Crystal, Space group, Case, Functional, Remark, Result
YZnSn, "P6₃/mmc, no. 194", "La at the Y position (next to 6 Zn), substituted fraction x = 1/12", HSE06, -, substitution energy -0.1 eV
ordered In₀.₅Al₀.₅As₀.₅Sb₀.₅, "P3m1, no. 156", "Mg at the In position (next to 1 As and 3 Sb), substituted fraction x = 1/8", BEEF-vdW, "doubtful: the moment doesn't fit the electron count, so bands are partly filled on this k-mesh", net spin moment of the cell 0.665 μB; largest spin moment on one atom 0.065 μB
rutile TiO₂, -, "Ge at the O position, substituted fraction x = 1/32", r²SCAN, -, lattice constant a 4.667 Å; lattice constant c 2.965 Å; mean distance from the doped site to its 3 nearest neighbours 1.884 Å; change in volume per atom 3.459 %
MoGaO₄, "I4₁md, no. 109", "(110) facet, 9.2 Å thick film", optB88-vdW, -, density of states within about 0.2 eV of the Fermi level 0.252 states/eV per atom; spin polarisation near the Fermi level 17.14 %; largest spin moment on one atom 1.135 μB
MoRh3Al2, P4/mmm, "Cu substituting for Rh (13-fold site), 1 in 12", PBEsol, -, substitution energy 1.5 eV
CuAg6Pd5Sn4, Fmm2, -, PBEsol, -, formation energy -0.2 eV per atom
Sr₂CdSb₂, "Cmc2₁, no. 36", "(100) facet, 7.1 Å thick film", HSE06, -, calculated band gap 0.9 eV
Co₅Ni₂Al₅, "C2, no. 5", "neutral Co-on-Al antisite defect (next to 8 Al, 2 Co and 2 Ni), vs. pure elements, 36 atoms/cell", r²SCAN, doubtful: it includes the strain energy of another functional's geometry, formation energy -0.6 eV